Calculated properties

LDA run on tetragonal (P42/nmc) ZrO2 with Ge on 3.12% of the cation sites, stress-free, one quasi-random Zr31GeO64 cell (remark: the same calculation in r2SCAN+rVV10 missed its lab check) finished: tr(ε^S)/3 (static, relative) = 34.7, ε_min^S (static, smallest principal value) = 22.7, intermediate principal low-frequency dielectric constant at constant strain, ionic plus electronic = 40.5, maximum principal value of the clamped static dielectric tensor (constant strain) = 40.9
optB88-vdW//rev-vdW-DF2 run on SiF₂N(CH₃)₂* dissociation to N(CH₃)₂* + SiF₂* on Si-terminated TiSi₂ (C54) (111) (remark: not checked against measurements) finished: reaction energy for separately adsorbed reactants and products = 0.60 eV
PBE0-D3(BJ)//ωB97X-D3(BJ) run on dissociative electron attachment to gas-phase NiCl₂ yielding NiCl⁻ + Cl (remark: not checked against measurements; a ground state's spin is unsure) finished: Eth (thermochemical, 0 K) = 2.46 eV
RPBE + dilute-defect thermodynamics run on Al3Ti (space group I4/mmm), Al on Ti's site, D022 structure (remark: not checked against measurements) finished: apparent defect formation energy at 300 °C, stoichiometric composition = 1.22 eV, effective formation energy at 300 °C with 0.2 at.% excess Al = 0.00 eV, effective formation energy at 300 °C with 0.2 at.% excess Ti = 2.45 eV
r²SCAN+rVV10 run on Si(001)-2x1:H containing one As atom in the subsurface position right below the reaction site, reaction H* + H* → H2(g) (recombinative desorption) at neighbouring atoms of two dimers in one row (Si-H and Si-H), slab model with a 2.36 nm² lateral cell (remark: this method missed its lab check on barriers) finished: energy barrier = 1.64 eV, reverse activation barrier measured from the adsorbed final state = 0.35 eV
r²SCAN+rVV10 run on pristine bixbyite-type In₂O₃(111) after adsorption of 10.1 H/nm², reaction 1/2 H2(g) → H(surface), periodic surface cell, 1.78 nm² in area (remark: not checked against measurements; a rebuilt layer, which a real surface needn't reach; electrons probably enter the slab's conduction band, so it's sensitive to the cell and method) finished: average reaction energy from zero to this coverage = -0.23 eV, mean energy change of the reaction on going from 6.8 nm⁻² to this coverage = -0.13 eV
RPBE//rev-vdW-DF2 run on adsorbed CH₃NC on Al-terminated RuAl(100) (remark: the same calculation in rev-vdW-DF2 missed its lab check) finished: formation energy referenced to gas-phase CH₄, NH₃ and H₂ = 3.59 eV
r2SCAN run on zinc-blende SiGe (space group F-43m), interstitial C, an ordered alloy, charge 0, C2v symmetry, local vibrational mode: the highest of 3 finished: ¹²C→¹³C isotope shift of the harmonic frequency for the defect's C atom = -31.7 1/cm
r2SCAN run on amorphous phase of In-Ga-Zn-O with 1:3:6 cation stoichiometry, O atom (bonded to 1 In and 3 Zn; 2.80 Å from the defect) at interstitial H (charge -1; as a hydroxyl; nearest metals Zn at 2.5 Å, Zn at 2.5 Å, Zn at 2.6 Å, Zn at 2.8 Å and Zn at 3.0 Å) (remark: such values missed their lab check; a learned potential made the glass; it may ionize in a larger cell; metals trap two of the electrons, and in HSE06 such forms are almost never as stable as charge +1; the sign means little, as η is near 1) finished: nuclear quadrupole coupling constant C_Q of ¹⁷O = -1.91 MHz, electric field gradient asymmetry parameter = 0.96
PBEsol on HSE06 geometries run on sinoite (Si₂N₂O), nearest-neighbor V_N–V_Si pair, charge +1, spin 1, about C1 symmetry, nucleus: N with 1 N at 1.40 Å and 2 Si at 1.87 to 1.93 Å, 3.67 Å from the atom with the most spin finished: ¹⁴N isotropic hyperfine coupling constant = 5.97 MHz, axial part b of the ¹⁴N hyperfine interaction (A∥ = a_iso + 2b) = 9.95 MHz, e²Qq/h (¹⁴N) = 3.93 MHz, Voronoi atomic spin population ρ = 0.389 electrons
ωB97M-V/C-PCM//B3LYP-D4 run on breaking of the Si-N bond by OH⁻(aq) in SiN_x modeled as the cluster Si(NHSiH₃)₂(NH₂)-NH₂, associative attack at 1 molar etchant, with 3 more water molecules included explicitly (remark: this method missed its lab check; in ωB97M-V/SMD it lies below a neighboring minimum, so is no barrier from that side) finished: ΔG‡(TS2, H transfer) measured from the separated reactants at 25 °C = 41.5 kJ mol⁻¹, TS3 free energy vs. free reactants (Si-N bond rupture, 25 °C) = 14.1 kJ mol⁻¹
transition-state theory on CCSD(T)//ωB97M-V run on gas-phase reaction In(NEtMe)3 + H2S → In(NEtMe)2(SH) + HNEtMe (remark: not checked against measurements; the reactants first form a complex; the barrier from the reactants' complex may be much higher) finished: log10 of the pseudo-first-order rate coefficient (s⁻¹) at 200 °C under 100 Pa of the co-reactant = 4.7, log10 of the pseudo-first-order rate coefficient (s⁻¹) at 300 °C under 100 Pa of the co-reactant = 4.2, log10 of the pseudo-first-order rate coefficient (s⁻¹) at 400 °C under 100 Pa of the co-reactant = 3.8